Simulation summary

| Formula | Case | Functional | Wiberg index of the scissile Ta–N bond to the leaving group | q_IAO(central Ta) [e] | Intrinsic atomic orbital (IAO) charge of the departing nitrogen [e] | Wiberg bond index (WBI) for the incipient Ta–O bond |
|---|---|---|---|---|---|---|
| first transition state in the aqueous cleavage of the Ta-N bond of TaO(OH)2-NHTaO(OH)2 (a cluster model of the oxidised surface of a nitride of Ta) by H2O2 (keeping its O-O bond) | 3 further explicit waters, etchant at 1 mol/L, a path on which the metal first binds the new group; at this point: Ta-O forms | ωB97M-V/SMD//B3LYP-D4 | 0.41 | 1.91 | -0.96 | 0.04 |